Simulation summary

electron-impact appearance of py⁺ from gaseous BCl$_3$(py), with neutral BCl$_3$ and 2 e⁻ as co-products, py: pyridine by CCSD(T)//ωB97X-D3(BJ) (remark: not checked against measurements) → thermochemical onset at 0 K 10.37 eV
a free-standing (011) film of 8 cation layers cut from polar orthorhombic (Pca21) Hf0.5Zr0.5O2, polar axis c, Hf and Zr in alternate planes, with 1 H2O taken up on each face per 37 Å² cell by r²SCAN on r²SCAN+rVV10 geometries (remark: the same calculation in r2SCAN+rVV10 missed its lab check; includes the effect of the field from its faces' net charge; the bare film is only metastable; it may have no barrier to the lower form; only metastable) → adsorption energy per H$_2$O relative to the bare film (negative if favorable) -1.926 eV
BN in F-43m, Au on B's site, in the growth that favours it most, with chemical potentials relative to the elements of 0 eV for Au and -1.6 eV for B by r²SCAN with HSE06 band edges (remark: not converged with the cell's size; an unsure finite-size correction; not checked against measurements) → formation energy at the VBM for charge state +2 11.12 eV
amorphous HfO2 on monolayer WSe2, added F atom (bonded to 3 W at 2.17 to 2.22 Å; 2.3 Å into the monolayer WSe2 from the interface) at a Se vacancy with added 2 F (charge 0; 1.3 Å into the monolayer WSe2 from the interface) in a stack by PBEsol ΔSCF on HSE06+D3(BJ) geometries (remark: atoms' shifts narrowly missed their lab check; one small model of the interface) → F 1s binding energy referenced to the valence band maximum of monolayer WSe$_2$, single-line calibrated 685.86 eV
w-BeO:Zn with Zn at 4.17% of cation sites, stress-free, one quasi-random Be46Zn2O48 cell, uniform polarization reversal through the layered hexagonal structure by r²SCAN+rVV10 (remark: this method missed its lab check; real films switch at far lower fields) → theoretical intrinsic coercivity from the steepest slope of the polarization-reversal path, forward 51.6 MV/cm, intrinsic coercive field from the maximum slope of the switching path, backward 51.7 MV/cm
Mo(110)-(2×1)-O (θ = 1/2, 3-fold hollow sites), Si atom (bonded to 4 O) of intact adsorbed Si(OEt)4, coverage 0.89 per nm² by r²SCAN ΔSCF on r²SCAN+rVV10 geometries (remark: not checked against measurements; at best metastable, as a reacted form is lower) → core-level Si 2p3/2 binding-energy shift (relative to Si bonded to 4 O in gaseous Si(OEt)4, after adding the adsorbate-free surface's work function) 0.61 eV, initial-state part of the Si 2p3/2 shift (relative to Si bonded to 4 O in gaseous Si(OEt)4, after adding the adsorbate-free surface's work function) 2.18 eV, final-state (screening) part of the Si 2p3/2 shift (relative to Si bonded to 4 O in gaseous Si(OEt)4, after adding the adsorbate-free surface's work function) -1.57 eV
tetragonal SrTiO$_3$(001) with TiO$_2$ termination, initially bare, after uptake of 9.9 HF/nm², 1.21 nm² cell by r²SCAN+rVV10 (remark: a rebuilt layer, which a real surface needn't reach; from a provisional projection) → average Ti-O back-bond ICOHP before surface modification (bonds that stay intact, surface Ti that receives 2 added F) -5.05 eV, mean ICOHP of the intact Ti–O back bonds after modification, for surface Ti bonded to 2 added F -4.90 eV
wurtzite AlN in P6$_3$mc, Si$_\text{Al}$-Ti$_\text{Al}$, charge +1, spin 1/2, about C1 symmetry, nucleus: Al with 4 N at 1.87 to 1.95 Å, 3.17 Å from the atom with the most spin by r²SCAN on HSE06 geometries (remark: the sign means little, as η is near 1) → ²⁷Al nuclear quadrupole coupling constant (NQCC) 3.99 MHz
non-crystalline In-Ga oxide of metal composition In:Ga = 1:2, O atom (bonded to 2 In and 1 Ga; 2.38 Å from the defect) at interstitial H (charge -1; as a hydroxyl; nearest metals Ga at 2.4 Å, Ga at 2.5 Å, Ga at 2.8 Å, In at 2.9 Å and In at 3.2 Å) by LAK on r²SCAN geometries (remark: such values missed their lab check; a learned potential made the glass; metals trap two of the electrons, and in HSE06 such forms are almost never as stable as charge +1; includes a lasting rearrangement of the glass) → nuclear quadrupole coupling constant C_Q of ¹⁷O 5.13 MHz
CH$_2$CHCH$_2$-precovered (5.2 nm⁻²), Si-terminated NiSi$_2$(111) with adsorbed SiH$_4$, 1.15 nm² cell by rev-vdW-DF2 (remark: the surface itself rearranges; the layer has a lower arrangement that the search missed; the search may have missed a lower arrangement of the layer) → net QTAIM charge on the adsorbate 0.01 e, change in work function due to adsorption -0.01 eV, largest harmonic frequency of the adsorbed species 2181 cm⁻¹
CuI in F-43m, in shear on (111) along [1-10], other stresses relaxed by RPBE → Cauchy shear stress τ under 21% shear deformation 1.86 GPa, Cauchy shear stress τ under 24.5% shear deformation 2.06 GPa, Cauchy shear stress τ under 28% shear deformation 2.19 GPa, Cauchy shear stress τ under 29.8% shear deformation 2.24 GPa, Cauchy shear stress τ under 30.6% shear deformation 2.22 GPa
HfO2 in Pca21, Ta on Hf's site next to interstitial H, charge -2, C1 symmetry, local vibrational mode: the 2nd highest of 3 by HSE06 at r²SCAN's lattice → harmonic vibrational wavenumber 1334 cm⁻¹
W$_2$C in P$\bar{3}$1m, Ir dissolved, rich limits set by the pure elements or spontaneous vacancies, ignoring other compounds by RPBE on r²SCAN geometries (remark: not checked against measurements) → equilibrium activation energy for diffusion by the interstitial mechanism, relative to its most stable site (W-rich limit) 4.99 eV, equilibrium activation energy for diffusion by the interstitial mechanism, relative to its most stable site (C-rich limit) 5.04 eV
reaction Ni(Me-amd)2* → Ni(Me-amd)* + Me-amd* on Al/Ni-terminated NiAl(110) precovered with 1.8 CH3CH(CH2)CH3 per nm², 1.64 nm² cell, Me-amd: N,N'-dimethylacetamidinate by rev-vdW-DF2 (remark: this method missed its lab check on clean surfaces' barriers) → energy barrier for the surface reaction from the adsorbed initial state 0.82 eV, apparent activation barrier, referenced to the gas-phase reactant -2.53 eV
the reaction H2O* + O* → 2 OH* on Al/Cu-terminated θ-CuAl2(101) by harmonic transition-state theory on r²SCAN+rVV10//rev-vdW-DF2 (remark: the same calculation in rev-vdW-DF2 missed its lab check on barriers) → log10 of the forward rate constant in site⁻¹ s⁻¹ at 200 °C and unit coverages 11.9, log10 of the forward rate constant in site⁻¹ s⁻¹ at 300 °C and unit coverages 11.9, log10 of the forward rate constant in site⁻¹ s⁻¹ at 400 °C and unit coverages 11.9, log10 of the reverse reaction rate per site in s⁻¹ at unit coverages and 300 °C 8.6
single Cl atom inserted into amorphous Ru$_{72}$B$_{28}$, mean over cells by r²SCAN (remark: not checked against measurements; a most stable site has a host atom moved to another place, and a lower one may have been missed; one hop may have a higher saddle; leaves out a cell with no converged saddle; a learned potential made the glass) → zero-point energy correction to the activation energy for diffusion -0.01 eV